Computed values

MgZnSnIrSbO8 [P21, no. 4] / DFT-r2SCAN / ΔEf -1.67 eV/atom
CuVO3 [C2/m, no. 12] / DFT-r2SCAN / ΔEf -1.89 eV/atom
RbSr3Cu11FeO16 [Cm, no. 8] / DFT-HSE06 / ΔEf -1.21 eV/atom
In2Al3P5 [Cmc21, no. 36] / DFT-r2SCAN / ΔEf -0.58 eV/atom
MgWN2 [P21/m] / DFT-HSE06 / ΔEf -0.68 eV/atom
HfNbBC [Cmcm, no. 63] / DFT-r2SCAN / ΔEf -0.90 eV/atom
Cs2Sc2Ti3O10 [C2/c, no. 15] / r2SCAN+U+rVV10 / ΔEf -3.23 eV/atom
Mn5Ga2N [Cmmm, no. 65] / DFT-r2SCAN / ΔEf -0.30 eV/atom
Cs2In2Sb2As [P21/c, no. 14] / DFT-PBEsol / ΔEf -0.40 eV/atom
NaMo3Se3 [P63/m, no. 176] / r2SCAN+rVV10 / ΔEf -0.74 eV/atom
Rb3Ga2AlTe6 [C2/c, no. 15] / r2SCAN+rVV10 / ΔEf -0.85 eV/atom
Sr2HfSiO6 [Fm-3m, no. 225] / DFT-r2SCAN / ΔEf -3.38 eV/atom